DFT results

ordered Mg0.5Zn0.5O [P-4m2, #115], +1% biaxial strain in the (100) plane | PBEsol | Hill-averaged Poisson ratio 0.348 | polycrystalline longitudinal sound velocity 6.592 km s⁻¹ | speed of sound (shear waves, polycrystal) 3.183 km s⁻¹ | Debye characteristic temperature from elastic data 465.9 K
Ge5C [I-4m2, #119] | PBEsol | average volume per atom 19 Å³/atom